Relaxed structures from a DFT study of the ligand transfer F* + Al(C2H5)3 → C2H5* + AlF(C2H5)2, which hands C2H5 to a top Ga atom (originally bonded to 5 F) on GaF3(01-12) at its fivefold site

They can include metastable forms and reference structures, such as a clean host or a free molecule. Learned potentials proposed many of the starting structures, and made any amorphous part.

A slab (1 Al, 6 C, 144 F, 48 Ga and 15 H atoms), relaxed in r2SCAN+rVV10 with the first 56 atoms held:
214
Lattice="14.2072 0 0 0.9766 14.1736 0 0 0 27.5" pbc="T T F"
F 6.819 0.623 6
F 13.922 0.623 6
F 3.511 4.167 6.001
F 10.614 4.166 6
F 7.306 7.71 6
F 14.411 7.71 6
F 3.999 11.253 6
F 11.103 11.253 6
F 2.131 0.551 7.268
F 9.235 0.551 7.268
F 4.355 1.89 7.332
F 11.459 1.89 7.331
F 5.927 4.095 7.269
F 13.031 4.095 7.268
F 1.047 5.433 7.332
F 8.151 5.433 7.331
F 2.62 7.638 7.269
F 9.723 7.638 7.268
F 4.843 8.977 7.332
F 11.947 8.977 7.331
F 6.415 11.182 7.269
F 13.519 11.181 7.269
F 1.536 12.52 7.332
F 8.639 12.52 7.331
Ga 0.254 0.226 7.605
Ga 7.357 0.226 7.605
Ga 4.05 3.77 7.606
Ga 11.153 3.77 7.605
Ga 0.742 7.313 7.606
Ga 7.846 7.313 7.605
Ga 4.538 10.857 7.605
Ga 11.642 10.857 7.605
Ga 3.792 0.278 8.02
Ga 10.896 0.278 8.02
Ga 0.484 3.821 8.02
Ga 7.588 3.821 8.02
Ga 4.28 7.365 8.02
Ga 11.384 7.365 8.02
Ga 0.973 10.908 8.02
Ga 8.076 10.908 8.02
F 7.137 2.047 8.249
F 14.241 2.047 8.249
F 2.252 3.317 8.225
F 9.355 3.317 8.225
F 3.829 5.591 8.25
F 10.933 5.591 8.249
F 6.048 6.86 8.226
F 13.151 6.86 8.225
F 7.626 9.134 8.249
F 14.729 9.134 8.25
F 2.74 10.403 8.225
F 9.844 10.403 8.225
F 4.318 12.678 8.249
F 11.421 12.678 8.249
F 6.536 13.947 8.225
F 13.639 13.947 8.225
F 4.579 3.434 9.457
F 11.672 3.445 9.463
F 1.222 7.038 9.533
F 8.38 6.986 9.456
F 5.065 10.53 9.464
F 12.16 10.54 9.467
F 1.752 14.072 9.46
F 8.852 14.078 9.467
F 3.418 0.875 9.712
F 10.514 0.879 9.708
F 7.214 4.426 9.708
F 14.318 4.413 9.71
F 3.905 7.99 9.697
F 11.037 7.977 9.711
F 7.695 11.514 9.707
F 14.805 11.492 9.714
F 4.838 5.774 10.835
F 6.271 7.978 10.817
F 2.954 11.506 10.849
F 10.043 11.527 10.849
F 5.764 0.882 10.862
F 12.865 0.893 10.853
F 1.016 2.233 10.855
F 8.112 2.246 10.874
F 2.468 4.414 10.852
F 9.564 4.432 10.858
F 11.911 5.79 10.865
F 8.606 9.336 10.867
F 5.293 12.867 10.884
F 12.392 12.88 10.873
F 13.387 7.992 10.982
F 1.506 9.317 10.965
Ga 0.463 0.467 11.21
Ga 7.57 0.469 11.216
Ga 4.269 4.009 11.201
Ga 11.374 4.016 11.214
Ga 8.066 7.558 11.201
Ga 4.749 11.088 11.213
Ga 11.849 11.102 11.219
Ga 0.979 7.543 11.376
Ga 4.531 7.55 11.432
Ga 4.02 0.469 11.48
Ga 11.125 0.479 11.478
Ga 0.721 4.001 11.476
Ga 7.824 4.022 11.474
Ga 11.623 7.568 11.48
Ga 1.2 11.102 11.481
Ga 8.308 11.109 11.473
F 2.213 0.053 11.829
F 9.314 0.061 11.831
F 3.742 2.3 11.84
F 10.827 2.306 11.833
F 6.016 3.599 11.827
F 13.114 3.583 11.825
F 7.529 5.851 11.835
F 2.769 7.08 11.819
F 9.802 7.143 11.81
F 11.301 9.4 11.834
F 6.501 10.682 11.825
F 13.591 10.699 11.838
F 0.901 12.94 11.817
F 8.014 12.935 11.843
F 0.417 5.803 11.861
F 4.255 9.371 11.855
F 0.091 1.105 12.979
F 7.195 1.108 12.988
F 10.997 4.643 12.984
F 3.911 4.657 12.97
F 7.681 8.2 12.974
F 4.385 11.709 12.995
F 11.447 11.753 12.978
F 4.556 0.113 13.238
F 11.652 0.139 13.238
F 1.259 3.598 13.219
F 8.354 3.68 13.235
F 5.158 7.196 13.166
F 12.102 7.206 13.226
F 0.784 8.053 13.188
F 1.778 10.848 13.217
F 8.83 10.763 13.237
F 2.485 1.043 14.449
F 4.886 2.423 14.432
F 1.587 5.886 14.4
F 10.065 8.145 14.41
F 6.736 11.654 14.437
F 13.823 11.765 14.397
F 9.566 1.029 14.462
F 11.941 2.444 14.47
F 13.373 4.548 14.492
F 6.274 4.574 14.46
F 8.651 5.989 14.473
F 3.114 8.167 14.475
F 12.409 9.563 14.482
F 2.051 13.103 14.469
F 9.118 13.073 14.489
Ga 4.478 4.212 14.644
Ga 8.287 7.789 14.647
Ga 0.673 0.718 14.667
Ga 7.768 0.702 14.675
Ga 11.567 4.246 14.676
F 5.376 9.531 14.666
Ga 4.934 11.35 14.692
Ga 12.044 11.355 14.661
Ga 4.82 7.722 14.972
Ga 4.277 0.688 15.086
Ga 11.377 0.685 15.096
Ga 0.998 4.227 15.058
Ga 8.081 4.217 15.091
Ga 1.249 7.693 15.073
Ga 11.854 7.773 15.079
Ga 8.543 11.308 15.088
Ga 1.406 11.352 15.057
F 13.609 7.251 15.285
F 0.861 9.6 15.284
F 6.129 0.244 15.377
F 13.234 0.265 15.368
F 0.533 2.377 15.441
F 7.605 2.376 15.439
F 2.873 3.76 15.384
F 9.917 3.769 15.369
F 4.329 5.92 15.395
F 11.346 5.906 15.429
F 6.632 7.319 15.358
F 8.102 9.444 15.436
F 3.299 10.89 15.389
F 10.394 10.905 15.376
F 11.873 13.019 15.449
F 4.796 13.017 15.462
F 3.95 1.279 16.692
F 11.026 1.251 16.706
F 0.705 4.732 16.711
F 7.714 4.798 16.695
F 11.444 8.322 16.687
F 8.136 11.834 16.699
F 1.096 11.95 16.673
F 4.63 8.093 16.813
H 2.318 6.627 17.045
C 1.75 7.571 16.997
H 2.346 8.494 17.06
H 14.148 8.46 17.793
H 3.996 5.02 17.856
H 14.193 6.698 17.881
C 0.584 7.6 17.982
H 3.832 10.679 18.023
Al 3.728 7.534 18.283
H 2.161 10.335 18.437
H 6.322 5.768 18.559
C 4.136 5.684 18.717
C 3.173 10.385 18.845
H 0.92 7.668 19.022
C 5.554 5.513 19.292
H 3.394 5.34 19.45
C 3.615 9.061 19.48
H 5.742 4.483 19.601
H 3.18 11.208 19.563
H 4.612 9.179 19.926
H 5.711 6.145 20.17
H 2.964 8.812 20.325

A slab (1 Al, 6 C, 144 F, 48 Ga and 15 H atoms), relaxed in r2SCAN+rVV10 with the first 56 atoms held:
214
Lattice="14.2072 0 0 0.9766 14.1736 0 0 0 27.5" pbc="T T F"
F 6.819 0.623 6
F 13.922 0.623 6
F 3.511 4.167 6.001
F 10.614 4.166 6
F 7.306 7.71 6
F 14.411 7.71 6
F 3.999 11.253 6
F 11.103 11.253 6
F 2.131 0.551 7.268
F 9.235 0.551 7.268
F 4.355 1.89 7.332
F 11.459 1.89 7.331
F 5.927 4.095 7.269
F 13.031 4.095 7.268
F 1.047 5.433 7.332
F 8.151 5.433 7.331
F 2.62 7.638 7.269
F 9.723 7.638 7.268
F 4.843 8.977 7.332
F 11.947 8.977 7.331
F 6.415 11.182 7.269
F 13.519 11.181 7.269
F 1.536 12.52 7.332
F 8.639 12.52 7.331
Ga 0.254 0.226 7.605
Ga 7.357 0.226 7.605
Ga 4.05 3.77 7.606
Ga 11.153 3.77 7.605
Ga 0.742 7.313 7.606
Ga 7.846 7.313 7.605
Ga 4.538 10.857 7.605
Ga 11.642 10.857 7.605
Ga 3.792 0.278 8.02
Ga 10.896 0.278 8.02
Ga 0.484 3.821 8.02
Ga 7.588 3.821 8.02
Ga 4.28 7.365 8.02
Ga 11.384 7.365 8.02
Ga 0.973 10.908 8.02
Ga 8.076 10.908 8.02
F 7.137 2.047 8.249
F 14.241 2.047 8.249
F 2.252 3.317 8.225
F 9.355 3.317 8.225
F 3.829 5.591 8.25
F 10.933 5.591 8.249
F 6.048 6.86 8.226
F 13.151 6.86 8.225
F 7.626 9.134 8.249
F 14.729 9.134 8.25
F 2.74 10.403 8.225
F 9.844 10.403 8.225
F 4.318 12.678 8.249
F 11.421 12.678 8.249
F 6.536 13.947 8.225
F 13.639 13.947 8.225
F 4.577 3.435 9.459
F 11.672 3.445 9.463
F 1.223 7.037 9.531
F 8.379 6.987 9.456
F 5.066 10.53 9.463
F 12.16 10.54 9.468
F 1.752 14.072 9.461
F 8.852 14.078 9.467
F 3.417 0.876 9.711
F 10.515 0.879 9.708
F 7.213 4.425 9.708
F 14.318 4.412 9.71
F 3.904 7.99 9.696
F 11.036 7.977 9.711
F 7.698 11.514 9.708
F 14.805 11.491 9.715
F 4.837 5.773 10.834
F 6.271 7.978 10.817
F 2.954 11.506 10.847
F 5.765 0.883 10.861
F 12.865 0.892 10.855
F 1.016 2.231 10.857
F 8.111 2.246 10.875
F 2.467 4.414 10.855
F 9.563 4.431 10.858
F 11.91 5.789 10.865
F 8.606 9.337 10.869
F 10.045 11.527 10.853
F 5.294 12.868 10.882
F 12.394 12.88 10.874
F 13.386 7.991 10.977
F 1.506 9.316 10.965
Ga 0.463 0.466 11.21
Ga 7.569 0.47 11.217
Ga 4.269 4.009 11.204
Ga 11.373 4.015 11.214
Ga 8.066 7.558 11.201
Ga 4.75 11.088 11.213
Ga 11.851 11.102 11.22
Ga 0.978 7.541 11.371
Ga 4.53 7.549 11.431
Ga 4.02 0.47 11.479
Ga 11.125 0.479 11.478
Ga 0.721 4 11.477
Ga 7.823 4.022 11.475
Ga 11.623 7.567 11.48
Ga 1.202 11.101 11.482
Ga 8.309 11.109 11.475
F 2.213 0.052 11.829
F 9.314 0.06 11.831
F 3.741 2.3 11.841
F 10.827 2.305 11.833
F 6.015 3.6 11.829
F 13.113 3.581 11.825
F 7.528 5.851 11.834
F 2.767 7.08 11.816
F 9.802 7.143 11.81
F 11.303 9.4 11.834
F 6.501 10.684 11.826
F 13.594 10.7 11.843
F 0.903 12.939 11.818
F 8.014 12.935 11.844
F 0.415 5.802 11.859
F 4.255 9.371 11.853
F 0.089 1.101 12.981
F 7.196 1.108 12.989
F 10.996 4.642 12.983
F 3.911 4.659 12.975
F 7.681 8.2 12.974
F 4.385 11.714 12.991
F 11.453 11.753 12.981
F 4.559 0.119 13.236
F 11.652 0.139 13.239
F 1.258 3.595 13.22
F 8.351 3.681 13.236
F 5.157 7.185 13.163
F 12.102 7.206 13.225
F 0.776 8.048 13.181
F 8.831 10.765 13.239
F 1.784 10.854 13.218
F 2.481 1.045 14.442
F 4.879 2.431 14.441
F 1.586 5.883 14.393
F 10.064 8.144 14.411
F 6.74 11.658 14.443
F 13.828 11.767 14.418
F 9.564 1.032 14.461
F 11.942 2.444 14.471
F 13.371 4.548 14.486
F 6.271 4.579 14.464
F 8.65 5.99 14.471
F 3.111 8.161 14.459
F 12.409 9.562 14.48
F 2.05 13.101 14.489
F 9.118 13.075 14.498
Ga 8.286 7.789 14.648
F 5.381 9.53 14.617
Ga 0.671 0.718 14.671
Ga 7.766 0.705 14.678
Ga 4.476 4.222 14.653
Ga 11.566 4.246 14.676
Ga 4.939 11.348 14.686
Ga 12.046 11.354 14.665
Ga 4.819 7.729 14.962
Ga 4.273 0.69 15.084
Ga 11.375 0.686 15.097
Ga 0.994 4.227 15.058
Ga 8.081 4.22 15.092
Ga 1.244 7.688 15.062
Ga 11.853 7.773 15.079
Ga 1.414 11.344 15.064
Ga 8.546 11.308 15.093
F 13.607 7.247 15.287
F 0.857 9.593 15.264
F 6.126 0.249 15.378
F 13.232 0.265 15.372
F 0.532 2.378 15.444
F 7.602 2.38 15.443
F 2.87 3.769 15.392
F 9.917 3.768 15.367
F 4.334 5.929 15.418
F 11.345 5.906 15.429
F 6.63 7.322 15.358
F 8.101 9.443 15.437
F 3.312 10.879 15.398
F 10.397 10.904 15.378
F 4.793 13.018 15.449
F 11.87 13.021 15.448
F 3.939 1.27 16.692
F 11.02 1.255 16.704
F 0.693 4.739 16.706
F 7.718 4.802 16.696
F 11.445 8.324 16.687
F 8.142 11.827 16.707
F 1.131 11.902 16.697
F 4.63 8.17 16.785
H 2.377 6.671 17.031
C 1.765 7.584 16.98
H 2.326 8.531 17.014
H 14.19 8.459 17.848
H 14.221 6.693 17.872
C 0.62 7.586 17.99
H 3.972 5.201 18.066
H 6.342 6.116 18.335
Al 3.715 7.735 18.287
C 4.211 5.94 18.84
H 2.889 10.068 18.91
H 0.978 7.61 19.025
C 5.709 5.869 19.191
H 4.56 9.835 19.334
C 3.577 9.347 19.368
H 6.003 4.867 19.514
H 3.61 5.643 19.707
H 5.967 6.557 20
C 3.182 9.1 20.833
H 2.172 8.693 20.918
H 3.854 8.389 21.319
H 3.207 10.02 21.42

A slab (1 Al, 6 C, 144 F, 48 Ga and 15 H atoms), relaxed in r2SCAN+rVV10 with the first 56 atoms held:
214
Lattice="14.2072 0 0 0.9766 14.1736 0 0 0 27.5" pbc="T T F"
F 6.819 0.623 6
F 13.922 0.623 6
F 3.511 4.167 6.001
F 10.614 4.166 6
F 7.306 7.71 6
F 14.411 7.71 6
F 3.999 11.253 6
F 11.103 11.253 6
F 2.131 0.551 7.268
F 9.235 0.551 7.268
F 4.355 1.89 7.332
F 11.459 1.89 7.331
F 5.927 4.095 7.269
F 13.031 4.095 7.268
F 1.047 5.433 7.332
F 8.151 5.433 7.331
F 2.62 7.638 7.269
F 9.723 7.638 7.268
F 4.843 8.977 7.332
F 11.947 8.977 7.331
F 6.415 11.182 7.269
F 13.519 11.181 7.269
F 1.536 12.52 7.332
F 8.639 12.52 7.331
Ga 0.254 0.226 7.605
Ga 7.357 0.226 7.605
Ga 4.05 3.77 7.606
Ga 11.153 3.77 7.605
Ga 0.742 7.313 7.606
Ga 7.846 7.313 7.605
Ga 4.538 10.857 7.605
Ga 11.642 10.857 7.605
Ga 3.792 0.278 8.02
Ga 10.896 0.278 8.02
Ga 0.484 3.821 8.02
Ga 7.588 3.821 8.02
Ga 4.28 7.365 8.02
Ga 11.384 7.365 8.02
Ga 0.973 10.908 8.02
Ga 8.076 10.908 8.02
F 7.137 2.047 8.249
F 14.241 2.047 8.249
F 2.252 3.317 8.225
F 9.355 3.317 8.225
F 3.829 5.591 8.25
F 10.933 5.591 8.249
F 6.048 6.86 8.226
F 13.151 6.86 8.225
F 7.626 9.134 8.249
F 14.729 9.134 8.25
F 2.74 10.403 8.225
F 9.844 10.403 8.225
F 4.318 12.678 8.249
F 11.421 12.678 8.249
F 6.536 13.947 8.225
F 13.639 13.947 8.225
F 4.585 3.435 9.456
F 11.665 3.454 9.478
F 1.215 7.034 9.536
F 8.372 6.99 9.459
F 5.063 10.534 9.464
F 12.161 10.54 9.465
F 1.756 14.063 9.454
F 8.856 14.079 9.466
F 3.416 0.879 9.709
F 10.516 0.881 9.708
F 7.226 4.424 9.712
F 14.298 4.437 9.693
F 3.919 7.968 9.709
F 11.03 7.98 9.706
F 7.697 11.516 9.707
F 14.802 11.492 9.714
F 12.868 0.89 10.848
F 1.015 2.227 10.82
F 2.473 4.411 10.826
F 6.262 7.978 10.841
F 2.948 11.513 10.846
F 10.043 11.532 10.85
F 5.768 0.887 10.86
F 8.118 2.247 10.874
F 9.578 4.437 10.898
F 4.843 5.772 10.86
F 11.911 5.785 10.879
F 8.601 9.339 10.867
F 5.291 12.873 10.876
F 12.396 12.882 10.868
F 13.383 7.983 10.977
F 1.498 9.313 10.966
Ga 0.465 0.462 11.197
Ga 7.573 0.472 11.216
Ga 4.277 4.009 11.201
Ga 11.385 4.013 11.246
Ga 8.058 7.559 11.208
Ga 4.745 11.09 11.215
Ga 11.847 11.106 11.216
Ga 0.726 3.999 11.421
Ga 0.974 7.539 11.381
Ga 4.024 0.47 11.475
Ga 11.128 0.477 11.476
Ga 7.828 4.022 11.48
Ga 4.527 7.55 11.475
Ga 11.613 7.571 11.468
Ga 1.199 11.098 11.48
Ga 8.305 11.11 11.475
F 2.212 0.063 11.83
F 9.318 0.062 11.835
F 3.741 2.301 11.835
F 10.836 2.299 11.844
F 6.019 3.592 11.83
F 13.138 3.57 11.822
F 7.526 5.849 11.84
F 2.757 7.066 11.813
F 9.797 7.144 11.805
F 4.234 9.38 11.845
F 11.298 9.406 11.827
F 6.498 10.692 11.828
F 13.589 10.703 11.84
F 0.904 12.94 11.818
F 8.014 12.939 11.84
F 0.431 5.784 11.874
F 0.092 1.112 12.968
F 7.203 1.11 12.988
F 3.891 4.635 12.975
F 11.082 4.61 13.042
F 7.683 8.204 12.975
F 4.387 11.737 12.986
F 11.454 11.77 12.974
F 4.562 0.133 13.237
F 11.664 0.139 13.239
F 1.287 3.549 13.156
F 8.368 3.674 13.234
F 5.105 7.196 13.218
F 12.079 7.219 13.211
F 0.763 8.024 13.193
F 1.773 10.83 13.215
F 8.833 10.774 13.238
F 2.48 1.047 14.448
F 6.294 4.582 14.435
F 3.039 8.124 14.426
F 10.037 8.16 14.431
F 13.836 11.767 14.413
F 2.066 13.084 14.43
F 9.579 1.033 14.484
F 4.891 2.433 14.469
F 11.981 2.44 14.47
F 1.567 5.838 14.491
F 8.656 5.991 14.476
F 5.365 9.536 14.505
F 12.407 9.576 14.455
F 6.748 11.675 14.471
F 9.127 13.081 14.484
Ga 0.68 0.682 14.639
Ga 4.502 4.23 14.646
F 13.436 4.55 14.599
Ga 7.772 0.703 14.676
Ga 8.25 7.791 14.662
Ga 4.943 11.326 14.677
Ga 12.052 11.369 14.655
Ga 11.592 4.232 14.776
Ga 1.052 4.14 14.943
Ga 11.834 7.801 15.046
Ga 4.282 0.675 15.088
Ga 11.389 0.691 15.091
Ga 8.085 4.227 15.082
Ga 1.271 7.737 15.098
Ga 4.765 7.76 15.065
Ga 1.431 11.345 15.059
Ga 8.55 11.311 15.096
F 13.584 7.254 15.236
F 0.853 9.604 15.294
F 6.13 0.245 15.385
F 13.256 0.261 15.372
F 0.534 2.368 15.423
F 7.603 2.376 15.433
F 2.864 3.715 15.357
F 9.911 3.742 15.365
F 4.314 5.878 15.437
F 11.321 5.936 15.4
F 6.623 7.312 15.358
F 8.089 9.462 15.437
F 3.304 10.881 15.383
F 10.41 10.912 15.371
F 4.786 13.01 15.436
F 11.888 13.033 15.456
F 3.913 1.255 16.693
F 11.087 1.278 16.709
H 12.487 3.904 16.738
F 7.741 4.769 16.704
F 4.504 8.242 16.728
F 11.491 8.327 16.684
F 8.209 11.86 16.714
F 1.132 11.971 16.666
F 0.853 4.505 16.785
C 1.47 7.395 17.06
H 2.231 6.62 17.196
H 14.631 7.037 17.201
C 12.07 4.164 17.735
H 10.985 4.25 17.651
H 2.627 9.1 17.695
H 12.318 6.316 17.818
H 0.886 9.312 17.897
C 1.704 8.596 17.972
H 12.275 3.262 18.314
Al 0.475 5.425 18.254
C 12.724 5.429 18.313
H 1.799 8.293 19.018
H 1.874 2.918 19.334
H 2.805 5.278 19.258
H 12.404 5.524 19.357
C 1.793 5.091 19.633
C 1.68 3.637 20.133
H 0.686 3.42 20.533
H 1.657 5.783 20.47
H 2.396 3.429 20.93

A slab (2 C, 143 F, 48 Ga and 5 H atoms), relaxed in r2SCAN+rVV10 with the first 56 atoms held:
198
Lattice="14.2072 0 0 0.9766 14.1736 0 0 0 27.5" pbc="T T F"
F 6.819 0.623 6
F 13.922 0.623 6
F 3.511 4.167 6.001
F 10.614 4.166 6
F 7.306 7.71 6
F 14.411 7.71 6
F 3.999 11.253 6
F 11.103 11.253 6
F 2.131 0.551 7.268
F 9.235 0.551 7.268
F 4.355 1.89 7.332
F 11.459 1.89 7.331
F 5.927 4.095 7.269
F 13.031 4.095 7.268
F 1.047 5.433 7.332
F 8.151 5.433 7.331
F 2.62 7.638 7.269
F 9.723 7.638 7.268
F 4.843 8.977 7.332
F 11.947 8.977 7.331
F 6.415 11.182 7.269
F 13.519 11.181 7.269
F 1.536 12.52 7.332
F 8.639 12.52 7.331
Ga 0.254 0.226 7.605
Ga 7.357 0.226 7.605
Ga 4.05 3.77 7.606
Ga 11.153 3.77 7.605
Ga 0.742 7.313 7.606
Ga 7.846 7.313 7.605
Ga 4.538 10.857 7.605
Ga 11.642 10.857 7.605
Ga 3.792 0.278 8.02
Ga 10.896 0.278 8.02
Ga 0.484 3.821 8.02
Ga 7.588 3.821 8.02
Ga 4.28 7.365 8.02
Ga 11.384 7.365 8.02
Ga 0.973 10.908 8.02
Ga 8.076 10.908 8.02
F 7.137 2.047 8.249
F 14.241 2.047 8.249
F 2.252 3.317 8.225
F 9.355 3.317 8.225
F 3.829 5.591 8.25
F 10.933 5.591 8.249
F 6.048 6.86 8.226
F 13.151 6.86 8.225
F 7.626 9.134 8.249
F 14.729 9.134 8.25
F 2.74 10.403 8.225
F 9.844 10.403 8.225
F 4.318 12.678 8.249
F 11.421 12.678 8.249
F 6.536 13.947 8.225
F 13.639 13.947 8.225
F 4.571 3.439 9.462
F 11.673 3.438 9.462
F 1.23 7.024 9.504
F 8.371 6.99 9.458
F 5.063 10.537 9.464
F 12.17 10.536 9.467
F 1.755 14.065 9.464
F 8.857 14.076 9.466
F 3.416 0.876 9.711
F 10.521 0.871 9.712
F 7.215 4.418 9.71
F 14.322 4.419 9.711
F 3.92 7.974 9.707
F 11.023 7.981 9.705
F 7.707 11.512 9.711
F 14.81 11.503 9.716
F 4.83 5.776 10.849
F 6.265 7.985 10.834
F 5.772 0.881 10.864
F 12.876 0.868 10.851
F 1.018 2.238 10.859
F 8.119 2.238 10.876
F 2.463 4.419 10.86
F 9.565 4.419 10.86
F 11.907 5.779 10.854
F 13.37 7.984 10.929
F 1.511 9.327 10.931
F 8.609 9.336 10.866
F 2.948 11.511 10.88
F 10.061 11.528 10.865
F 5.293 12.873 10.874
F 12.408 12.866 10.878
Ga 0.473 0.467 11.208
Ga 7.578 0.465 11.219
Ga 4.27 4.013 11.212
Ga 11.372 4.007 11.214
Ga 8.054 7.556 11.21
Ga 4.761 11.09 11.215
Ga 11.86 11.091 11.219
Ga 0.964 7.546 11.31
Ga 4.028 0.475 11.477
Ga 11.132 0.466 11.479
Ga 0.722 4.011 11.482
Ga 7.821 4.016 11.479
Ga 4.527 7.548 11.474
Ga 11.609 7.556 11.466
Ga 1.206 11.094 11.481
Ga 8.319 11.102 11.479
F 9.326 0.046 11.834
F 2.215 0.059 11.833
F 3.737 2.3 11.837
F 10.844 2.289 11.838
F 6.015 3.586 11.824
F 13.118 3.58 11.817
F 7.524 5.844 11.832
F 2.735 7.086 11.789
F 9.795 7.135 11.799
F 4.237 9.384 11.836
F 11.315 9.394 11.835
F 6.508 10.689 11.833
F 13.612 10.69 11.847
F 8.021 12.93 11.841
F 0.413 5.823 11.862
F 0.929 12.926 11.858
F 0.085 1.143 12.965
F 7.217 1.091 12.995
F 3.906 4.646 12.981
F 11.002 4.618 12.987
F 7.715 8.201 12.98
F 4.387 11.743 12.979
F 11.519 11.726 13
F 0.684 8.149 13.095
F 4.56 0.135 13.237
F 11.681 0.113 13.233
F 1.248 3.648 13.239
F 8.353 3.662 13.231
F 5.161 7.192 13.185
F 12.052 7.18 13.209
F 8.87 10.766 13.233
F 1.734 10.768 13.284
F 3.079 8.118 14.249
F 2.494 1.115 14.431
F 1.617 5.957 14.436
F 6.796 11.708 14.429
F 2.112 13.197 14.396
F 9.598 0.996 14.482
F 4.874 2.447 14.485
F 11.963 2.406 14.484
F 13.363 4.52 14.47
F 6.275 4.563 14.456
F 8.631 5.971 14.459
F 10.053 8.096 14.518
F 12.467 9.491 14.47
F 5.399 9.562 14.463
F 13.914 11.569 14.517
F 9.162 13.063 14.496
Ga 7.788 0.684 14.685
Ga 0.693 0.832 14.652
Ga 11.562 4.209 14.682
Ga 4.47 4.25 14.677
Ga 8.249 7.77 14.678
Ga 5.009 11.342 14.652
Ga 12.072 11.268 14.68
Ga 1.227 7.744 14.88
Ga 4.746 7.779 15.025
Ga 1.55 11.535 15.011
Ga 11.406 0.644 15.091
Ga 4.29 0.696 15.089
Ga 8.073 4.21 15.09
Ga 0.985 4.286 15.089
Ga 11.867 7.691 15.096
Ga 8.576 11.296 15.095
F 13.604 7.091 15.169
F 13.295 0.234 15.335
F 9.913 3.721 15.35
F 3.319 10.907 15.315
F 6.136 0.236 15.372
F 7.619 2.355 15.436
F 2.836 3.781 15.374
F 4.317 5.925 15.422
F 6.605 7.339 15.368
F 8.088 9.462 15.416
F 10.426 10.853 15.383
F 4.796 13.007 15.415
F 11.97 12.951 15.427
F 0.513 2.434 15.488
F 11.321 5.855 15.458
H 14.559 9.493 16.45
C 1.213 8.817 16.496
F 4.391 8.362 16.636
H 2.136 9.389 16.574
F 3.899 1.22 16.7
F 11.091 1.164 16.719
F 0.656 4.837 16.707
F 7.736 4.776 16.701
F 11.601 8.331 16.698
F 8.211 11.846 16.706
F 1.192 11.866 16.671
H 14.376 7.313 17.696
C 1.07 7.921 17.737
H 1.928 7.258 17.843
H 1.019 8.552 18.626

A molecule (1 Al, 4 C, 1 F and 10 H atoms), relaxed in r2SCAN+rVV10:
16
pbc="F F F"
F 1.313 0.54 -1.286
Al 0.178 0.069 -0.173
C -1.601 -0.33 -0.862
C -1.743 -0.283 -2.389
H -2.306 0.373 -0.397
H -1.915 -1.31 -0.48
H -1.097 -1.018 -2.873
H -1.457 0.692 -2.788
H -2.767 -0.484 -2.713
C 0.764 -0.015 1.683
C 2.198 0.468 1.941
H 0.647 -1.048 2.034
H 0.056 0.556 2.297
H 2.332 1.509 1.641
H 2.924 -0.114 1.371
H 2.474 0.395 2.996
